Calculated properties

r2SCAN on HSE06 geometries run on wurtzite AlN, substitutional boron impurity at the aluminum site neighboring a substitutional zirconium impurity at the aluminum site, charge -1, spin 1, about Cs symmetry, nucleus: N with 1 B at 1.45 Å, 2 Al at 1.91 Å and 1 Zr at 2.13 Å, 2.13 Å from the atom with the most spin (remark: sensitive to the k-mesh; the sign means little, as η is near 1) finished: quadrupole coupling eQVzz/h of ¹⁴N = -0.65 MHz